With DFT-PBEsol, we obtain for HgTl (Pm-3m) (r2SCAN structure) a ballistic conductance per area (across the (001) plane) of 0.810 ×10¹⁵ S/m², a ballistic conductance per area (across the (110) plane) of 0.846 ×10¹⁵ S/m² and a ballistic conductance per area (across the (111) plane) of 0.847 ×10¹⁵ S/m².
With hybrid DFT (HSE06), we obtain for YRe$_4$Si$_2$ (P4$_2$/mnm) (crystal structure from r2SCAN) a ballistic conductance per area (across the (001) plane) of 0.515 ×10¹⁵ S/m², a ballistic conductance per area (across the (100) plane) of 0.308 ×10¹⁵ S/m², a ballistic conductance per area (across the (110) plane) of 0.288 ×10¹⁵ S/m², a ballistic conductance per area (across the (101) plane) of 0.487 ×10¹⁵ S/m² and a ballistic conductance per area (across the (111) plane) of 0.464 ×10¹⁵ S/m².